{"formula": "bare tetragonal SrTiO3(001), TiO2-ended", "xc": "r2SCAN ΔSCF on r2SCAN+rVV10 geometries", "remark": "its lab check passed, but had no case like this; the real surface's full reconstruction is left out; its calibration, in a metal, may not carry over", "core-level Sr 3d5/2 binding energy (interior line, about 4 Å deep, from the vacuum level, calibrated to one measured line) [eV]": 137.58, "core-level Ti 2p3/2 binding energy (interior line, about 4 Å deep, from the vacuum level, calibrated to one measured line) [eV]": 462.10}